A germanium vacancy in ordered Sn<sub>0.875</sub>Ge<sub>0.125</sub>O<sub>2</sub> [Immm] was studied in hybrid DFT (HSE06), where its E(0/+) - E<sub>VBM</sub> equals 0.87 eV, its E<sub>CBM</sub> - E(0/+) equals 1.97 eV, its E(3-/0) - E<sub>VBM</sub> equals 2.08 eV, its E<sub>CBM</sub> - E(3-/0) equals 0.75 eV, its E(4-/3-) - E<sub>VBM</sub> equals 2.42 eV and its E<sub>CBM</sub> - E(4-/3-) equals 0.41 eV. Within hybrid DFT (HSE06), a (010)-oriented Ca<sub>2</sub>YGaTe<sub>5</sub> surface [Cmc2<sub>1</sub>] (Te-terminated, with Te beneath, from the bulk band edges) is found to have a valence band maximum below the vacuum level of 6.03 eV. a (100)-oriented KVO<sub>3</sub> surface [Pbcm] (K-terminated, with O beneath) was studied in DFT (r2SCAN), where its surface energy σ equals 0.45 J/m². A defect pair of aluminum replacing gallium and aluminum replacing zinc in InGaZnO<sub>4</sub> [P2/m] (ordered arrangement of the alloy atoms) was studied in hybrid DFT (HSE06), where its net spin moment at charge +1 equals 0 μ_B. Within hybrid DFT (HSE06), the (131) surface of BaSr5O6 [C2/m] (ending in BaSr5O6 over BaSr5O6, from the bulk band edges) is found to have a conduction band minimum below the vacuum level of -0.02 eV. a (100)-oriented Dy<sub>2</sub>ZrS<sub>5</sub> surface [Pnma] (terminated by half a layer of Zr<sub>2</sub>S<sub>2</sub>, with 2 S beneath) was studied in DFT (r2SCAN) (remark: 4f levels left out), where its E<sub>CBM</sub> − E<sub>SS</sub> (lowest unoccupied surface state) equals 0.14 eV and its tensile surface stress τ averaged over in-plane directions equals 1.3 N/m. Within DFT (r2SCAN), a hole trapped by its own lattice distortion in ordered Ga<sub>0.75</sub>Al<sub>0.25</sub>N [Pm] (remark: no self-trapped carrier was found) is found to have a polaron binding energy of 0.00 eV. Within DFT (r2SCAN), vacancy-assisted diffusion of substitutional chlorine on oxygen sites in rutile SnO<sub>2</sub> (3+ charge state) is found to have an E<sub>mig</sub> for 3D diffusion of 1.84 eV and a highest solute-jump saddle-point energy E<sub>sp</sub> of 1.35 eV. RhPoBr [C2/m] was studied in r²SCAN+rVV10, where its volume equals 25.9 Å^3/atom. Li2UCl6 [P-31c] was studied in r²SCAN+rVV10, where its magnetization M equals 0.22 μB per atom. Within r²SCAN+rVV10, a (010)-oriented Ba<sub>2</sub>MgHfSe<sub>5</sub> surface [Cmc2<sub>1</sub>] (terminated by half a layer of Se, with Mg beneath) is found to have a change in distance of the outermost Se atoms from the slab midplane on relaxation of 0.05 Å. Within DFT (r2SCAN), the (010) surface of Hf2TiIr2In3 [Amm2] (ending in half a plane of TiIn over In) is found to have a tensile surface stress τ averaged over in-plane directions of 1.4 N/m. a (201)-oriented Sr<sub>2</sub>AgAuO<sub>4</sub> surface [C2/m] (O-terminated, with Sr<sub>2</sub>AgAuO<sub>2</sub> beneath) was studied in DFT (r2SCAN), where its surface energy σ equals 0.94 J/m². a (110)-oriented Nb<sub>5</sub>Bi surface [Cmmm] (terminated by half a layer of Bi, with Nb beneath) was studied in DFT (r2SCAN), where its electron work function equals 4.24 eV. Al on Zn's site in Mg4ZnO5 [C2/m] was studied in r²SCAN with HSE06 band edges, where its E(0/+) - E<sub>VBM</sub> equals 5.36 eV and its E<sub>CBM</sub> - E(0/+) equals 0.04 eV. Within hybrid DFT (HSE06), a defect pair of gallium replacing magnesium and nitrogen replacing oxygen in periclase (MgO) (remark: shallow levels aren't counted) is found to have a most negative stable charge state of -2 e.